First-principles data

When AuBe12 in I4/mmm is calculated with DFT (r2SCAN), the magnetic moment is 0.00 μB per atom.